{"compound": "W-for-Si substitution near the SiO2/Si3N4 interface", "system": "1.2 Å from interface 2 in a-SiO2, coordinated by 1 N and 3 O", "method": "HSE", "remark": "one site in one model; a metastable level; includes a wider rearrangement of the stack; this method missed its lab check", "(0/-1) charge transition level above the VBM of amorphous Si3N4 [eV]": 3.52, "E_C − E_t (0/-1, a-Si3N4) [eV]": 0.92, "(0/-1) charge transition level above the VBM of amorphous SiO2 [eV]": 5.86, "E_C − E_t (0/-1, a-SiO2) [eV]": 1.62}